Simulation summary

At the WC level, ordered Hf0.25Ti0.75S2 [R-3m, No. 166] (remark: doubtful: it includes the strain energy of another functional's geometry) shows an alloy formation enthalpy from the Fd-3m parent compounds TiS2 and HfS2 of 9.121 meV per atom.